The etch step (*O)3SiF + HF(g) → (*O)2SiF2 + *OH (HF breaking the Si-O back bond) on amorphous SiO₂ surface bearing 4.1 OH per square nanometre (site with one Si atom initially bonded to one F (1.59 Å) and three O (1.60, 1.63, 1.63 Å), 1.45 nm² surface cell) was studied in HSE06-D3(BJ)//r²SCAN+rVV10 (remark: r2SCAN+rVV10 missed its lab check on barriers; one patch of a glass that a learned potential made; one site of one small amorphous model; the reference surface relaxed to a lower form; the surface is metastable, as it has a lower form), where its activation barrier relative to the adsorbed state equals 1.31 eV.
Within r²SCAN+rVV10, the etch step (*Si)2(*SiH)Si(NH2) + HCl(g) → (*Si)2SiCl(NH2) + *SiH2 (HCl breaking the Si-Si dimer bond) on Si(100)-(2×1), with one NH2 and one H on each dimer, and every NH2 on the same side of the row (1.18 nm² cell) (remark: this method missed its lab check on barriers; a higher saddle may lie on the way; a proton is already shared or passed in the adsorbed state) is found to have an activation barrier relative to the adsorbed reactants of 1.47 eV.